{"compound": "TaNi3 intermetallic", "space_group": "No. 194", "system": "niobium-on-tantalum substitution, 1 of 6 replaced", "method": "r2SCAN meta-GGA", "density of states within about 0.4 eV of the Fermi level [states/eV per atom]": 0.503}
{"compound": "rutile SnO2", "space_group": "P42/mnm", "system": "Ge substituting for O, 25% Ge", "method": "mTASK", "reflectance at 589 nm [%]": 30.24, "extinction coefficient at 589 nm": 1.435, "refractive index at 193 nm": 1.637, "extinction coefficient at 193 nm": 1.026}
{"compound": "hafnium zirconium nitride HfZrN", "space_group": "No. 10", "method": "HSE06 hybrid DFT", "density of states within about 0.4 eV of the Fermi level [states/eV per atom]": 0.505, "energy of mixing from Hf2N and Zr2N in the P-3m1 structure [meV/atom]": -1.899}
{"compound": "4Hb-tantalum disulfide", "space_group": "No. 194", "system": "gadolinium-on-tantalum substitution (site 1 of 2), 1 of 12 replaced", "method": "HISS", "net spin moment of the cell [μB]": 1.961, "largest spin moment on one atom [μB]": 7.024}
{"compound": "MgY3Rh8 intermetallic", "space_group": "No. 8", "system": "neutral yttrium-site vacancy (next to 3 Mg, 12 Rh and 1 Y), 36-atom simulation cell", "method": "HSEsol", "density of states within about 0.4 eV of the Fermi level [states/eV per atom]": 0.543}
{"compound": "As3 Ca6 O2", "space_group": "No. 69", "system": "antimony-on-arsenic substitution (8-fold site), 1 of 9 replaced", "method": "PET-OMat-S (machine-learned potential)", "substitution energy [eV]": 0.64}
{"compound": "As1 La2 Ni2 P1", "space_group": "No. 187", "method": "PET-OMat-S (machine-learned potential)", "lowest optical phonon at the zone centre (negative if imaginary) [cm⁻¹]": 78.55}
{"compound": "Fe1 Ge1 O1 Se1", "space_group": "No. 29", "system": "two-dimensional structure, 1 ML", "method": "HSEsol", "remark": "not the ground state", "largest spin moment on one atom [μB]": 3.433}